{"formula": "gas-phase dissociative ionization e⁻ + Fe(C6H6)(C4H6) → Fe(C6H6) + 1,3-C4H6⁺ + 2 e⁻", "case": "ligand: butadiene", "xc": "ωB97M-V//ωB97X-D3(BJ)", "remark": "not checked against measurements; the double hybrid and the other functionals disagree; spin-contaminated", "thermodynamic energy threshold E_thr at 0 K [eV]": 10.86}
{"formula": "gas-phase dissociative ionization e⁻ + Te(NHMe)(NEtMe) → Te(NHMe) + NEtMe⁺ (rearranged) + 2 e⁻", "xc": "B2GP-PLYP-D3(BJ)//ωB97X-D3(BJ)", "remark": "not checked against measurements", "thermodynamic energy threshold E_thr at 0 K [eV]": 6.96}
{"formula": "gas-phase dissociative ionization e⁻ + VO(OEt)3 → VO(OEt)2 + OEt⁺ (rearranged) + 2 e⁻", "xc": "PBE0-D3(BJ)//ωB97X-D3(BJ)", "remark": "not checked against measurements", "thermodynamic energy threshold E_thr at 0 K [eV]": 9.83}
{"formula": "gas-phase dissociative ionization e⁻ + Ti(NHMe)(NMe2)3 → Ti(NHMe)(NMe2)2⁺ + NMe2 + 2 e⁻", "xc": "B2GP-PLYP-D3(BJ)//ωB97X-D3(BJ)", "remark": "not checked against measurements", "thermodynamic energy threshold E_thr at 0 K [eV]": 9.00}